Ag3Au2La3 (P-62m), neutral H_i defect, supercell size: 24 atoms
functional: HSEsol
electronic DOS in a window of about ±0.4 eV centered on the Fermi energy: 0.570 states/eV per atom

Ru3Ta2 (I4/mmm), (110) surface, t_film = 6.7 Å
functional: DFT (LDA)
vacuum work function: 4.68 eV

PdSSe (P3m1), Cl_S defect, 1 of 9 replaced
functional: N12-SX
electronic DOS in a window of about ±0.4 eV centered on the Fermi energy: 0.242 states/eV per atom

MnRuSnTi (F-43m), (110) surface, t_film = 8.7 Å
functional: DFT-r2SCAN
remark: doubtful
vacuum work function: 4.33 eV

beta-CSi, Si-site vanadium, 1 of 27 replaced
functional: WC
calculated largest spacing between adjacent energy levels near the Fermi level: 1.277 eV
calculated HOMO-LUMO gap: 0.000 eV
measured: undoped CSi (cubic, F-43m): band gap = 2.39 eV (300 K)

Nb2Pt (I4/mcm), (101) surface, t_film = 8.0 Å
functional: DFT-r2SCAN
γ_surf: 2.46 J m⁻²

Br3Cl3KV2 (Cm)
functional: DFT-r2SCAN
net spin moment: 0.56 μ_B/atom

Sc7Ge2Te2 (Imm2), (010) surface, 20.6 Å film
functional: optB88-vdW
electronic DOS in a window of about ±0.2 eV centered on the Fermi energy: 1.099 states/eV per atom

Pt2Se2Y7 (Imm2)
functional: MACE-MPA-0 (machine-learned potential)
cell volume per atom: 25.7 Å³/atom

BrHSTl2, (100) slab, film thickness ~12 Å, plane indexed on the ordered lattice, Cs replacing the outermost Tl atoms
functional: DFT-PBEsol
IP: 4.19 eV

GePdZr (P2_1/m)
functional: DFT-HSE06
electronic DOS in a window of about ±0.4 eV centered on the Fermi energy: 0.234 states/eV per atom

YClBr2 (C2/m), sheet, 2 layers
functional: rVV10
cleaving energy: 0.20 J m⁻²